Simulation summary

[r2SCAN meta-GGA] AlInRh₂ (103) (#123): WF = 4.57 eV
[r2SCAN meta-GGA] Ir₅Si₄ (11̄1) (#2): WF = 4.83 eV
[r2SCAN meta-GGA] Ti₄N₅ (101) (#12): WF = 3.84 eV
[r2SCAN meta-GGA] GaFe₈ (101̄1) (#148): WF = 4.30 eV
[r2SCAN+rVV10] InRu₂Y₃ (010) (#63): WF = 3.87 eV
[r2SCAN+rVV10] Bi₄Pb₃Pd₃ (105) (#87): WF = 4.18 eV
[r2SCAN meta-GGA] Pt₇Co₁₁Mn₂ (001) (#2): WF = 4.81 eV
[r2SCAN meta-GGA] IrBaSi₃ (110) (#107): WF = 3.36 eV